Calculated properties

Within r²SCAN+rVV10, InYPbCl6 [P-31c, no. 163] is found to have a mean Bader basin volume (Pb) of 24.5 Å³, a mean Bader basin volume (Y) of 14.0 Å³, a mean Bader basin volume (In) of 31.6 Å³ and a mean Bader basin volume (Cl) of 35.2 Å³.